Calculated properties

Fe_Ni (12-fold site) in TiNi₅Si (P4/mmm) (1/20 substitution) was studied in MS-B86bl (remark: doubtful: it includes the strain energy of another functional's geometry), where its substitution energy equals 0.7 eV. Within HISS, MoPt₄(100) (I4/m) (9.3 Å thick film) (remark: doubtful: it includes the strain energy of another functional's geometry) is found to have a surface energy of 2.8 J/m². Within PBEsol+DMFT, neutral W_Cr in CrV₂WN₄ (P6̄m2) (32-atom supercell) is found to have a largest persistent d-electron local moment in the paramagnet of 0.573 μ_B and a max. d-shell μ_inst of 1.988 μ_B. Within r²SCAN, Sr₂NiCuAs₂ (P6̄m2) (remark: doubtful) is found to have an average DOS within approximately ±0.4 eV of the Fermi level of 0.372 states/eV per atom. ZnInAsTe (R3m) was studied in GGA-PBEsol, where its average volume per atom equals 28 Å^3/atom. Ti_La in monoclinic lanthanum vanadate (1/4 substitution) was studied in GGA-PBEsol, where its lattice parameter along the a axis equals 6.564 Å, its cell length b equals 7.471 Å, its unit-cell edge length c equals 7.917 Å, its avg. dopant–NN distance (9 neighbors) equals 2.522 Å and its volume change per atom equals -1.969 %. Within r²SCAN, Cd_Zn (site 2 of 5) in Ag₃CuZn₁₂ (P4/mmm) (4.17% Cd-doped) is found to have a lattice parameter along the a axis of 3.893 Å, a unit-cell edge length c of 15.41 Å, an avg. dopant–NN distance (12 neighbors) of 2.816 Å and a volume change per atom of 1.515 %. Within GGA-PBEsol, Ga_Al in Ti₃Mo₃PtAl (R3) (1/4 substitution) is found to have a substitution energy of -0.1 eV. Within GGA-PBEsol, the (11-20) surface of CeTi2O6 (P-31m) (10.1 Å film) is found to have an electron affinity (EA) of 5.3 eV. Au_Sn in chalcopyrite zinc tin phosphide (I4̄2d) (1/8 substitution) was studied in HSE, where its calculated largest energy gap near the Fermi level equals 1.133 eV and its calculated gap between the highest occupied and lowest unoccupied levels equals 0.000 eV. As measured, undoped ZnSnP2 (I-42d) has a band gap of 1.66 eV (298 K, direct). Pd₃AuIn (Cmcm) was studied in GAM (remark: doubtful: it includes the strain energy of another functional's geometry), where its formation energy from the elements equals -0.3 eV/atom. Within HSE, neutral v_S (site 2 of 2) in Zn₇S₂Te₅ (R3m) (42-atom supercell) is found to have a calculated largest energy gap near the Fermi level of 1.142 eV and a calculated gap between the highest occupied and lowest unoccupied levels of 1.142 eV. Within GGA-PBEsol, Fe₂Co₃NiPd₂ (P1̄) is found to have an average volume per atom of 12 Å^3/atom. Si_Te (site 2 of 4) in GeBi₄Te₇ (P3̄m1) (1/21 substitution) was studied in rVV10 (remark: doubtful), where its substitution energy equals 2.3 eV. Within HSE, Ga_Si in Ti₃C₂Si (P6₃/mmc) (1/8 substitution) is found to have an average DOS within approximately ±0.4 eV of the Fermi level of 0.246 states/eV per atom. Within PET-OMat-S (machine-learned potential), a neutral Co-on-Si antisite in Fe2Co5Si (Pbam) (32-atom cell, from the pure elements) is found to have a formation enthalpy of 1.7 eV.